[HSE06 hybrid DFT] β-silicon nitride (P63/m, #176), Y_{Si}, in its lowest form at each charge (remark: not checked against measurements): (0/+) CTL above the VBM = 0.39 eV, pressure coefficient of the (+1/0) transition level relative to the valence band maximum = 57 meV/GPa, d[E_C − ε(+1/0)]/dP = -43 meV/GPa
[HSE06 hybrid DFT] SiO2 on Si3N4 (model 2), N atom (bonded to 1 N at 1.55 Å and 3 Si at 1.80 to 1.91 Å; 1.5 Å from the defect's centre; 6.3 Å into the amorphous Si3N4 from the interface) at an N dangling bond (backed by two Si) (charge +1; 5.3 Å into the amorphous Si3N4 from the interface) in a stack (remark: one small model of the interface): net charge on N from ground-state IAO population analysis = -0.70 e
[rev-vdW-DF2] reaction 2 RuCl4(g) + 17 SiH2Cl2(g) → Ru2Si3(s) + 14 SiHCl3(g) + 10 H2(g) (remark: this method missed its lab check, putting depositions too far uphill): reaction energy from total electronic energies = -14.27 eV, reaction free energy ΔG(T = 200 °C, p_i = 1 bar for each gas) = -16.03 eV, reaction free energy ΔG(T = 300 °C, p_i = 1 bar for each gas) = -16.32 eV, reaction free energy ΔG(T = 400 °C, p_i = 1 bar for each gas) = -16.64 eV
[r²SCAN+rVV10//rev-vdW-DF2] elementary step SiHF2* + * → SiHF* + F* on C54-TiSi2(111) with Si termination (remark: the same calculation in rev-vdW-DF2 missed its lab check): forward barrier E_a,fwd, referenced to the adsorbed reactant = 0.44 eV